First-principles data

BaLi4Sb2 (space group R-3m) by N12 -> calculated E_gap 0.2 eV
ZnAg₂AsSeS₃ (space group Cc) by PET-OMAD-S (machine-learned potential) -> volume 22 Å³/atom
Sr₂Mg₂SiSn (space group P2₁/m) by DFT-r2SCAN -> volume 28 Å³/atom
PtHfSr₂O₆ (space group C2/m) by DFT-HSE06 -> calculated Eg^dir 3.594 eV
Fe2ZnSn4 (space group R-3m) by PET-OMat-S (machine-learned potential) (remark: not the ground state) -> formation energy per atom 0.1 eV atom⁻¹
InCu₆La₂ (space group P3̄m1), in the La₂Cu₆Al lattice by DFT-r2SCAN -> average nearest-neighbor distance 2.603 Å, mean bond length between the In site and its 6 nearest neighbours 2.725 Å
Mg₄P₂ClI (space group R3̄m) by PET-MAD-S 1.6 (machine-learned potential) -> formation energy per atom -1.1 eV atom⁻¹
CrBiCl₆ (space group C2) by LAK -> net spin moment 0.4 Bohr magnetons per atom